Computed values

[rev-vdW-DF2//r2SCAN+rVV10] amorphous SiO2 with 4.1 OH per 100 Å² of surface, inhibitor layer of butanethiol (bound by BuSH + OH* → C4H9S* + H2O), 1.45 nm² periodic slab model (remark: r2SCAN+rVV10 missed its lab check on layers' densities and losses; one patch of a glass that a learned potential made; the full layer is unfavourable at 200 °C and 100 Pa; the slab has a lower form; this layer may not form): number of molecules per unit area at saturation (until sites run out or further molecules gain over 0.5 eV less than the first) = 3.4 molecules per nm²
[r2SCAN+rVV10] amorphous Al2O3 with 7.2 OH per nm², inhibitor layer of butanal (bound by butanal → C4H8O*), 1.11 nm² cell (remark: this method missed its lab check on layers' densities and losses; one patch of a glass that a learned potential made; the slab has a lower form; this layer may not form): number of molecules per unit area at saturation (until sites run out or further molecules gain over 0.5 eV less than the first) = 4.5 molecules per nm²